Experimentally, SnCa2 (Pnma) has a density of 3.47 g/cm³ (single crystal, 273 K). According to r2SCAN+rVV10, orthorhombic SnCa2 has a crystallographic density Dx of 3.51 g/cm³, a formation energy with respect to competing phases of -65 meV per atom and a cohesive energy (E_coh) of 3.41 eV per atom.
In experiments on MgH2 (P42/mnm), the density is 1.45 g/cm³ and the cohesive energy is 658.3 kJ/mol (298 K). According to DFT (r2SCAN), α-PbO2-type MgH2 has a crystallographic density Dx of 1.47 g/cm³, a formation energy with respect to competing phases of -263 meV per atom and a cohesive energy (E_coh) of 2.39 eV per atom.
According to DFT (r2SCAN), Nb2Ti3ZnO12 (space group Cmmm) has a crystallographic density Dx of 4.97 g/cm³, a formation energy with respect to competing phases of 39 meV per atom and a cohesive energy (E_coh) of 6.42 eV per atom.
According to rev-vdW-DF2, SnNaP (space group P63mc) has a crystallographic density Dx of 3.74 g/cm³ and a formation energy with respect to competing phases of -40 meV per atom.
According to r2SCAN+rVV10, HfScI6 (space group R-3) has a crystallographic density Dx of 5.05 g/cm³, a formation energy with respect to competing phases of 26 meV per atom, a cohesive energy (E_coh) of 3.63 eV per atom and a density of states at the Fermi energy of 0.15 per eV per atom.
According to DFT (r2SCAN), ScTiIr5P2 (space group P4/mmm) has a crystallographic density Dx of 14.09 g/cm³, a formation energy with respect to competing phases of -25 meV per atom, a cohesive energy (E_coh) of 6.64 eV per atom and a density of states at the Fermi energy of 0.27 per eV per atom.
According to DFT (r2SCAN), Pb2BO3Br (space group P321) has a crystallographic density Dx of 6.27 g/cm³, a formation energy with respect to competing phases of -24 meV per atom and a cohesive energy (E_coh) of 4.88 eV per atom.
According to DFT (r2SCAN), Nb2Zn (space group I4/mmm) (no spin) has a crystallographic density Dx of 8.32 g/cm³, a cohesive energy (E_coh) of 4.76 eV per atom and a density of states at the Fermi energy of 0.772 per eV per atom.
According to r2SCAN+rVV10, HgNa4As2 (space group R-3m) has a crystallographic density Dx of 3.80 g/cm³, a formation energy with respect to competing phases of -25 meV per atom and a cohesive energy (E_coh) of 2.12 eV per atom.
At the DFT (r2SCAN) level, Sc3IrC4 (space group Immm) shows a crystallographic density Dx of 6.69 g/cm³, a formation energy with respect to competing phases of -19 meV per atom, a cohesive energy (E_coh) of 6.83 eV per atom and a density of states at the Fermi energy of 0.28 per eV per atom.
At the DFT (r2SCAN) level, V2MgCN2 (space group P-3m1) shows a crystallographic density Dx of 5.09 g/cm³, a formation energy with respect to competing phases of 47 meV per atom, a cohesive energy (E_coh) of 5.67 eV per atom and a density of states at the Fermi energy of 0.31 per eV per atom.
According to r2SCAN+rVV10, HfK4Te3Cl2 (space group Cmcm) has a crystallographic density Dx of 3.94 g/cm³, a formation energy with respect to competing phases of 34 meV per atom and a cohesive energy (E_coh) of 3.64 eV per atom.
At the DFT (r2SCAN) level, BaIn2P2 (space group P63/mmc) shows a crystallographic density Dx of 5.06 g/cm³, a formation energy with respect to competing phases of -14 meV per atom and a cohesive energy (E_coh) of 3.49 eV per atom.
At the DFT (r2SCAN) level, K4O3 (space group I4/mcm) shows a crystallographic density Dx of 2.40 g/cm³, a formation energy with respect to competing phases of 21 meV per atom and a cohesive energy (E_coh) of 2.86 eV per atom.
According to DFT (r2SCAN), Ag2TaVO6 (space group R3) has a crystallographic density Dx of 7.81 g/cm³, a formation energy with respect to competing phases of 96 meV per atom and a cohesive energy (E_coh) of 5.50 eV per atom.
At the r2SCAN+rVV10 level, AcI3 (space group Cmcm) shows a crystallographic density Dx of 6.12 g/cm³, a formation energy with respect to competing phases of 6 meV per atom and a cohesive energy (E_coh) of 3.89 eV per atom.